Hf3ZrC4 in P4/mmm, neutral H interstitial, 32-atom cell / BEEF-vdW / density of states N(E) averaged over approximately EF ± 0.4 eV: 0.146 states/eV per atom
ordered AgNbSe2.5S0.5 in Amm2 / PET-OMAD-S (machine-learned potential) / cell volume per atom: 19.9 Å3/atom
InY5Te4 in I4/m / PET-OMAD-S (machine-learned potential) / G_VRH: 28.31 GPa / aggregate Young's modulus Y (VRH): 73.04 GPa / C11: 125.7 GPa / C12: 31.67 GPa / C13: 13.12 GPa / C33: 154.9 GPa
NbYSi in I4/mmm / vdW-DF-C09 / density of states N(E) averaged over approximately EF ± 0.2 eV: 1.136 states/eV per atom
BiSO3F(010) in P21/m, thickness t = 7.1 Å / HSE06 / valence band maximum below the vacuum level: 7.13 eV
Pd3PtLa4 in Pmm2 / PBEsol / enthalpy of formation: -0.86 eV per atom
FeNb2(100) in I4/mcm, thickness t = 12.0 Å / LDA / calculated bandgap: 0.00 eV
Sc6O in P-31m, neutral oxygen vacancy (VO), 28 atoms per supercell / r²SCAN / density of states N(E) averaged over approximately EF ± 0.4 eV: 1.418 states/eV per atom